Calculated properties

Within PBE+D3(BJ), GaAlAs2 [P3m1] (P = 1 GPa) is found to have an average volume per atom of 22.7 Å^3/atom.

Within PET-OMat-S (machine-learned potential), InGa2AlP4 [Cm] (P = 1.5 GPa) is found to have an average volume per atom of 21.7 Å^3/atom.